DFT results

Experiment gives ZnSe (F-43m) a surface energy of 0.6 J/m² ((110) face, fracture energy, fracture experiments). Within PBEsol, the (11$\bar{2}$0) hexagonal ZnSe surface (4.0 Å thin film) is found to have a surface formation energy of 0.32 J m-2. the (100) CoPdSi$_2$ surface (P2$_1$, No. 4) (13.9 Å thin film) was studied in r2SCAN (remark: doubtful: it includes the strain energy of another functional's geometry), where its surface formation energy equals 0.98 J m-2. the (11$\bar{2}$0) ordered Cd$_{0.6}$Hg$_{0.4}$S$_{0.6}$Se$_{0.4}$ surface (R3m, No. 160) (6.4 Å thin film) was studied in r2SCAN, where its surface formation energy equals 0.36 J m-2. the (11$\bar{2}$0) HfWC surface (P3m1, No. 156) (4.6 Å thin film) was studied in PET-OMat-S (machine-learned potential), where its surface formation energy equals 2.74 J m-2. Within PET-OMat-S (machine-learned potential), the (10-10) surface of RuAl2 (P-3m1) (9.9 Å film) is found to have a surface formation energy of 1.52 J m-2. the (001) rock-salt CsCl surface (Fm$\bar{3}$m, No. 225) (6.9 Å thin film) was studied in SCAN (remark: doubtful: it includes the strain energy of another functional's geometry), where its surface formation energy equals 0.11 J m-2. Within PET-OMAD-S+D3(BJ) (machine-learned potential), the (11$\bar{2}$0) α-AlH$_3$ surface (9.0 Å thin film) is found to have a surface formation energy of 0.95 J m-2. The (010) surface of LiCaN (Pnma) (7.3 Å film) was studied in TPSS (remark: doubtful: it includes the strain energy of another functional's geometry), where its surface formation energy equals 1.00 J m-2.